Calculations on interstitial C (in the electrode's outer plane; nearest its centre are C at 0.0 Å, N at 1.3 Å and Ti at 2.0 Å) in a stack of amorphous HfO2 layer between (001)-oriented TiN electrodes with an additional 5.2 oxygen atoms per square nanometre with PBEsol on r²SCAN geometries (remark: atoms' shifts narrowly missed their lab check; one small model of the interface; the stack has a lower, rebuilt form; includes a wider rearrangement of the stack; atoms move off their sites) yield an initial-state N 1s XPS shift produced by the defect at a single atomic site 1.3 Å from its center of 0.20 eV, an initial-state Ti 2p XPS shift produced by the defect at a single atomic site 2.0 Å from its center of -0.37 eV, an initial-state Ti 2p XPS shift produced by the defect at a single atomic site 2.2 Å from its center of -0.54 eV, an initial-state Ti 2p core-level shift (CLS) in binding energy due to the defect for a single atom at 2.3 Å from its centre (lower in value of 2 inequivalent sites there) of -0.23 eV, a defect-induced Ti 2p core-level binding energy shift (initial-state approximation, single atom at 2.3 Å from the defect centre, higher-valued of 2 groups there) of -0.11 eV and a defect-induced O 1s core-level binding energy shift (initial-state approximation, mean of 2 atoms at 3.0 Å from the defect centre) of 0.05 eV.